Task: estimate the r²SCAN molecular dynamics result for the recoil ejection of Cl from the surface of single-layer MoS2 loaded with 2.9 nm⁻² of added Cl (kick along the outward normal to the Cl atom, which has 2 Cl-Mo bonds to the surface and lies 4.29 Å below the highest atom, 1.40 nm² cell at 0 K, one trajectory after a recoil of 4.789 eV).
Answer: kinetic energy of Cl along the surface normal at t = 125.3 fs 0.53 eV, kinetic energy of Cl along the surface normal at t = 159.27 fs 0.42 eV, kinetic energy of Cl along the surface normal at t = 193.25 fs 0.36 eV, kinetic energy of Cl along the surface normal at t = 227.22 fs 0.33 eV, kinetic energy of Cl along the surface normal at t = 265.44 fs 0.29 eV and kinetic energy of Cl along the surface normal at t = 307.9 fs 0.27 eV

Task: estimate the r²SCAN molecular dynamics result for the recoil ejection of Cl from the surface of rearranged form of bare monoclinic HfO2(001), then modified (added HCl: 0.9 per nm²) (kick along the outward normal to the Cl atom, which has 2 Cl-Hf bonds to the surface and lies 0.86 Å below the highest atom, 1.06 nm² cell at 0 K, one trajectory after a recoil of 6.909 eV) (remark: the fragment may still share charge with the slab where its flight was stopped).
Answer: kinetic energy of Cl along the surface normal at t = 8.71 fs 6.46 eV, kinetic energy of Cl along the surface normal at t = 17.71 fs 5.56 eV, kinetic energy of Cl along the surface normal at t = 26.71 fs 4.66 eV, kinetic energy of Cl along the surface normal at t = 37.21 fs 3.76 eV, kinetic energy of Cl along the surface normal at t = 49.21 fs 2.97 eV and kinetic energy of Cl along the surface normal at t = 62.71 fs 2.34 eV